Within PBEsol, at 300 K with vibrations, L12 LuAl3 is found to have a volume at 300 K with vibrations by PBEsol of 18.06 Å³ per atom. Within DFT (r2SCAN), YCuZnP2 (P3m1, #156) is found to have a density of 5.25 g/cm³, an energy above competing phases of -30 meV/atom and a cohesive energy of 4.17 eV/atom.